CoIr$_4$La$_2$As$_3$ in P-4m2, V$_\text{Ir}^{0}$ center (site 1 of 3), supercell size: 30 atoms, reference: pure elements | PBEsol | formation energy E$_f$: 0.69 eV